Computed values

At the r2SCAN+rVV10 level, Cu4AgO5 (I4/m) shows a calculated band gap of 0.11 eV.
At the HSE06 level, Hf3N4 (trihafnium tetranitride) (Pnma) shows a calculated band gap of 1.06 eV. In experiments on Hf3N4 (cubic (c-Hf3N4), I-43d), the band gap is 1.8 eV.
At the HSE06 level, Na4Hf2Si3O12 (R-3c) shows a calculated band gap of 6.12 eV.
According to r2SCAN, AlZn6CuTe2S6 (Cm) has a calculated band gap of 1.92 eV.
At the HSE06 level, ScMgCsSe3 (Cmcm) shows a calculated band gap of 2.79 eV.
According to r2SCAN, Au4Y4Ba (Immm) has a calculated band gap of 0.00 eV.
At the DD-r2SCANH level, Rb3Nd3SeS5 (P63) (remark: 4f levels left out) shows a calculated band gap of 3.94 eV.
According to r2SCAN, pure-silica chabazite (silicon(IV) oxide) has a calculated band gap of 6.58 eV. Experimentally, SiO2 (amorphous, fused silica) has a band gap of 9.0 eV (298 K).